CaGeSn2Te4 (P2/m, no. 10); r2SCAN+rVV10; shear modulus 29.4 GPa; Young modulus 73.0 GPa; Poisson's coefficient ν 0.24; density ρ 5.82 g cm⁻³; B 46.8 GPa; universal elastic anisotropy (AU) 2.2
intermetallic CaCuZnAl (R3m, no. 160); r2SCAN meta-GGA; shear modulus 36.1 GPa; Young modulus 89.8 GPa; Poisson's coefficient ν 0.24; density ρ 4.06 g cm⁻³; B 54.1 GPa; universal elastic anisotropy (AU) 1.6
Ba3In2Sb4 (Pnnm); r2SCAN+rVV10; shear modulus 18.9 GPa; Young modulus 47.5 GPa; Poisson's coefficient ν 0.26; density ρ 5.52 g cm⁻³; B 30.7 GPa; universal elastic anisotropy (AU) 0.89
Ga2Se2SrTe2 (Cccm, no. 66); r2SCAN+rVV10; shear modulus 18.7 GPa; Young modulus 46.8 GPa; Poisson's coefficient ν 0.25; density ρ 5.07 g cm⁻³; B 31.0 GPa; universal elastic anisotropy (AU) 0.87
RbSrBr2Cl (Cmcm); r2SCAN+rVV10; shear modulus 9.8 GPa; Young modulus 25.5 GPa; Poisson's coefficient ν 0.30; density ρ 3.56 g cm⁻³; B 21.0 GPa; universal elastic anisotropy (AU) 0.84
Ag5Sb (silver antimonide) (P-62m, no. 189); r2SCAN meta-GGA; shear modulus 21.2 GPa; Young modulus 59.0 GPa; Poisson's coefficient ν 0.39; density ρ 9.82 g cm⁻³; B 90.0 GPa; universal elastic anisotropy (AU) 1.0
intermetallic Sc2Mg2Ti (I4/mmm, no. 139); r2SCAN meta-GGA; shear modulus 32.6 GPa; Young modulus 81.2 GPa; Poisson's coefficient ν 0.25; density ρ 2.77 g cm⁻³; B 53.4 GPa; universal elastic anisotropy (AU) 3.7
ytterbium oxide bromide (YbOBr) (P4/nmm, no. 129); r2SCAN+rVV10; shear modulus 29.1 GPa; Young modulus 71.1 GPa; Poisson's coefficient ν 0.22; density ρ 7.65 g cm⁻³; B 29.7 GPa; universal elastic anisotropy (AU) 3.5 [experiment: density 7.504 g/cm³]
Ca4Al5 (P63/mmc); r2SCAN meta-GGA; shear modulus 27.3 GPa; Young modulus 67.6 GPa; Poisson's coefficient ν 0.24; density ρ 2.16 g cm⁻³; B 43.2 GPa; universal elastic anisotropy (AU) 0.46
Sr2IrPt3Si4 (strontium iridium platinum silicide) (P-4m2, no. 115); r2SCAN meta-GGA; shear modulus 62.3 GPa; Young modulus 161 GPa; Poisson's coefficient ν 0.30; density ρ 9.84 g cm⁻³; B 131 GPa; universal elastic anisotropy (AU) 0.30
zirconium nitride iodide (ZrNI) (R-3m, no. 166); r2SCAN+rVV10; shear modulus 26.4 GPa; Young modulus 67.6 GPa; Poisson's coefficient ν 0.28; density ρ 6.10 g cm⁻³; B 41.1 GPa; universal elastic anisotropy (AU) 4.5 [experiment: ZrNI (FeOCl type, Pmmn): density 5.31 g/cm³ (X-ray density, X-ray powder diffraction)]
NbSe2Cl2 (P-1); r2SCAN+rVV10; shear modulus 17.3 GPa; Young modulus 43.6 GPa; Poisson's coefficient ν 0.26; density ρ 4.49 g cm⁻³; B 23.3 GPa; universal elastic anisotropy (AU) 5.3
intermetallic Ti4Ta2NbMo2 (P-1, no. 2); r2SCAN meta-GGA; shear modulus 55.3 GPa; Young modulus 149 GPa; Poisson's coefficient ν 0.35; density ρ 9.14 g cm⁻³; B 165 GPa; universal elastic anisotropy (AU) 0.26
intermetallic Nb6WSn (Pm-3, no. 200); r2SCAN meta-GGA; shear modulus 82.8 GPa; Young modulus 217 GPa; Poisson's coefficient ν 0.31; density ρ 9.84 g cm⁻³; B 189 GPa; universal elastic anisotropy (AU) 0.27
FeCoAs4 (iron cobalt arsenide) (P2/m, no. 10); r2SCAN meta-GGA; shear modulus 109 GPa; Young modulus 258 GPa; Poisson's coefficient ν 0.18; density ρ 7.49 g cm⁻³; B 131 GPa; universal elastic anisotropy (AU) 0.66
Fe3RhAs4 (iron rhodium arsenide) (Pm, no. 6); r2SCAN meta-GGA; shear modulus 71.0 GPa; Young modulus 170 GPa; Poisson's coefficient ν 0.20; density ρ 8.06 g cm⁻³; B 91.3 GPa; universal elastic anisotropy (AU) 0.39
Ba2AgTeO6 (I4/m); r2SCAN meta-GGA; shear modulus 39.0 GPa; Young modulus 105 GPa; Poisson's coefficient ν 0.34; density ρ 6.82 g cm⁻³; B 105 GPa; universal elastic anisotropy (AU) 0.48
intermetallic NbV6W (Amm2, no. 38); r2SCAN meta-GGA; shear modulus 49.4 GPa; Young modulus 136 GPa; Poisson's coefficient ν 0.37; density ρ 8.46 g cm⁻³; B 175 GPa; universal elastic anisotropy (AU) 0.72
C10H13NO2S (P-1, no. 2); r2SCAN+rVV10; shear modulus 5.1 GPa; Young modulus 13.2 GPa; Poisson's coefficient ν 0.29; density ρ 1.40 g cm⁻³; B 10.1 GPa; universal elastic anisotropy (AU) 3.3
Zr3CoNiRhAl3 (P-6); r2SCAN meta-GGA; shear modulus 63.4 GPa; Young modulus 166 GPa; Poisson's coefficient ν 0.31; density ρ 6.54 g cm⁻³; B 148 GPa; universal elastic anisotropy (AU) 1.8
NdNiGe2 (Cmcm); r2SCAN meta-GGA; shear modulus 54.4 GPa; Young modulus 139 GPa; Poisson's coefficient ν 0.28; density ρ 7.80 g cm⁻³; B 105 GPa; universal elastic anisotropy (AU) 0.20
intermetallic Hf2MoGa (P4/mmm, no. 123); r2SCAN meta-GGA; shear modulus 63.6 GPa; Young modulus 166 GPa; Poisson's coefficient ν 0.30; density ρ 11.9 g cm⁻³; B 141 GPa; universal elastic anisotropy (AU) 0.03
RbInW2O8 (rubidium indium tungsten oxide) (P-3m1, no. 164); r2SCAN meta-GGA; shear modulus 18.3 GPa; Young modulus 46.2 GPa; Poisson's coefficient ν 0.26; density ρ 5.10 g cm⁻³; B 26.5 GPa; universal elastic anisotropy (AU) 1.2
AgCu2AsS4 (I-42m); r2SCAN meta-GGA; shear modulus 24.9 GPa; Young modulus 67.1 GPa; Poisson's coefficient ν 0.35; density ρ 4.68 g cm⁻³; B 73.9 GPa; universal elastic anisotropy (AU) 0.89
ZnRh2O4 (Fd-3m); r2SCAN meta-GGA; shear modulus 62.9 GPa; Young modulus 171 GPa; Poisson's coefficient ν 0.36; density ρ 7.20 g cm⁻³; B 201 GPa; universal elastic anisotropy (AU) 0.05
intermetallic Ni2PdGa2 (P4/mbm, no. 127); r2SCAN meta-GGA; shear modulus 53.1 GPa; Young modulus 144 GPa; Poisson's coefficient ν 0.36; density ρ 9.40 g cm⁻³; B 168 GPa; universal elastic anisotropy (AU) 0.30
CaMn2P2 (calcium manganese phosphide) (P-3m1, no. 164); r2SCAN meta-GGA; shear modulus 46.5 GPa; Young modulus 113 GPa; Poisson's coefficient ν 0.21; density ρ 3.62 g cm⁻³; B 64.5 GPa; universal elastic anisotropy (AU) 0.11
CaRh3O4 (calcium rhodium oxide) (Pm-3n, no. 223); r2SCAN meta-GGA; shear modulus 72.2 GPa; Young modulus 195 GPa; Poisson's coefficient ν 0.35; density ρ 7.46 g cm⁻³; B 213 GPa; universal elastic anisotropy (AU) 0.10
Ni4InSb12 (Im-3); r2SCAN meta-GGA; shear modulus 34.6 GPa; Young modulus 90.7 GPa; Poisson's coefficient ν 0.31; density ρ 7.59 g cm⁻³; B 79.4 GPa; universal elastic anisotropy (AU) 0.52
Ba2Mg12Si7 (barium magnesium silicide) (P-3, no. 147); r2SCAN meta-GGA; shear modulus 42.9 GPa; Young modulus 101 GPa; Poisson's coefficient ν 0.18; density ρ 2.72 g cm⁻³; B 52.8 GPa; universal elastic anisotropy (AU) 0.05
Hf3VRh2 (P4/mmm); r2SCAN meta-GGA; shear modulus 57.2 GPa; Young modulus 153 GPa; Poisson's coefficient ν 0.34; density ρ 12.5 g cm⁻³; B 160 GPa; universal elastic anisotropy (AU) 0.32
AgRhSe2 (silver rhodium selenide) (R-3m, no. 166); r2SCAN meta-GGA; shear modulus 18.9 GPa; Young modulus 52.6 GPa; Poisson's coefficient ν 0.39; density ρ 6.86 g cm⁻³; B 76.5 GPa; universal elastic anisotropy (AU) 7.5